First-principles data

| formula | theory | net magnetic moment μ [μB/atom] |
|---|---|---|
| C15 HfCo2 | DFT-PBEsol | 0.09 |